Computed values

| Crystal | Space group | Case | Theory | Remark | Result |
|---|---|---|---|---|---|
| zinc-blende SiC | - | Si monovacancy (V_Si), total magnetic moment 1 μB for q = +1 and 0 μB for q = 0 | DD-r2SCAN | the same atoms are lower as another defect; may be a broken-symmetry spin state; the spin is unsure | mass-weighted displacement ΔQ between the charge states (+1/0) 0.56 amu^½ Å; largest displacement of an atom between the charge states (+1/0) 0.09 Å |
| diamond cubic Si | No. 227 | substitutional Ti atom (Ti_Si), total magnetic moment 0 μB for q = 0 and 1 μB for q = -1 | HISS | - | mass-weighted displacement ΔQ between the charge states (0/-1) 0.63 amu^½ Å; largest displacement of an atom between the charge states (0/-1) 0.02 Å |
| alpha-quartz SiO2 | - | H-O pair (H_i–O_i), total spin moment of 0 μB in the +1 charge state and 1 μB in the 0 charge state, with a metastable structure in the 0 charge state | r2SCAN | - | mass-weighted displacement ΔQ between the charge states (+1/0) 4.71 amu^½ Å; largest displacement of an atom between the charge states (+1/0) 0.65 Å |
| m-HfO2 | - | Ca dopant on a Hf site (Ca_Hf), total magnetic moment 1 μB for q = -1 and 0 μB for q = -2 | HISS | one charge is never the lowest (negative U) | mass-weighted displacement ΔQ between the charge states (-1/-2) 3.22 amu^½ Å; largest displacement of an atom between the charge states (-1/-2) 0.17 Å |
| wurtzite GaN | No. 186 | N antisite on the Ga site (N_Ga), total magnetic moment 1 μB for q = +3 and 0 μB for q = +2 | DD-r2SCAN | - | mass-weighted displacement ΔQ between the charge states (+3/+2) 1.92 amu^½ Å; largest displacement of an atom between the charge states (+3/+2) 0.16 Å |
| α-Al2O3 | - | Co at an interstitial site (Co_i), total spin moment of 2 μB in the +3 charge state and 3 μB in the +2 charge state, with a metastable structure in the +3 charge state | DD-r2SCAN | a lower electronic state was found | mass-weighted displacement ΔQ between the charge states (+3/+2) 1.32 amu^½ Å; largest displacement of an atom between the charge states (+3/+2) 0.13 Å |
| monoclinic ZrO2 | No. 14 | Co dopant on a Zr site (Co_Zr), total magnetic moment 5 μB for q = +2 and 4 μB for q = +1 | DD-r2SCAN | the same atoms are lower as another defect; the spin is unsure | mass-weighted displacement ΔQ between the charge states (+2/+1) 2.44 amu^½ Å; largest displacement of an atom between the charge states (+2/+1) 0.13 Å |
| beta-Si3N4 | - | P dopant on a N site (P_N), N sublattice position coordinated by 3 Si atoms, mean separation 1.73 Å, total spin magnetization 1 μB (charge state +1), 0 μB (charge state 0), metastable state of the 0 defect | HSE06 | one charge is never the lowest (negative U) | mass-weighted displacement ΔQ between the charge states (+1/0) 1.07 amu^½ Å; largest displacement of an atom between the charge states (+1/0) 0.15 Å |
| zinc-blende SiGe | - | vanadium at an interstitial site, atomically ordered alloy, net magnetization 3 μB/cell (q = +2), 4 μB/cell (q = +1) | HSE06 | - | mass-weighted displacement ΔQ between the charge states (+2/+1) 0.51 amu^½ Å; largest displacement of an atom between the charge states (+2/+1) 0.02 Å |
| beta-Ga2O3 | C2/m | vacancy of O next to a vacancy of O, on the O site with 3 Ga neighbours at a mean 1.91 Å and the O site with 3 Ga neighbours at a mean 1.87 Å, net spin 1 μB at charge +3 and 0 μB at charge +2, in a metastable form at charge +3 | DD-r2SCAN | one charge is never the lowest (negative U); the pair isn't bound at some charges | mass-weighted displacement ΔQ between the charge states (+3/+2) 4.81 amu^½ Å; largest displacement of an atom between the charge states (+3/+2) 0.36 Å |
| InGaZnO4 | No. 10 | Ir dopant on a Ga site (Ir_Ga), cation-ordered structure, total magnetic moment 1 μB for q = +3 and 0 μB for q = +2 | r2SCAN | one charge would lose its carrier to a band | mass-weighted displacement ΔQ between the charge states (+3/+2) 1.82 amu^½ Å; largest displacement of an atom between the charge states (+3/+2) 0.07 Å |
| interstitial H atom in the vicinity of the a-Al2O3/a-InGaZn4O7 interface | - | on the a-Al2O3 side, 4.0 Å from interface 1, bonds: 1 O at charge +1, 2 Al at charge -1 | HSE06 | one site in one model; one charge is only metastable; this method missed its lab check; includes rebonding | mass-weighted displacement ΔQ between the charge states (+1/-1) 7.5 amu^½ Å |